Computed values

SrLa3Cr4O12 [Cm], (001) surface, ending in O over Cr2O2, O and La2O2 and, on the other side, ending in SrLaO2 over O, Cr2O2 and O
functional: r²SCAN
mean surface energy: 1.39 J/m²
mean tensile surface stress averaged over directions: 1.9 N/m

Pb4ZrTi3O12(100) surface [I4mm], terminated by ZrTi3O8 over Pb4O4 and, on the other side, terminated by Pb4O4 over ZrTi3O8
functional: r²SCAN
mean surface energy: 0.85 J/m²
mean tensile surface stress averaged over directions: 1.6 N/m

BaCa2Mg9(10-11) surface [R-3m], terminated by Ca over Mg and, on the other side, terminated by Mg over 2 Mg, Mg and 2 Mg
functional: r²SCAN
mean surface energy: 0.70 J/m²
mean tensile surface stress averaged over directions: 0.3 N/m

Mg3MoO6(2-1-16) surface [R3], terminated by O over MgMoO2 and, on the other side, terminated by Mg2O2 over O
functional: r²SCAN
mean surface energy: 1.35 J/m²
mean tensile surface stress averaged over directions: 1.0 N/m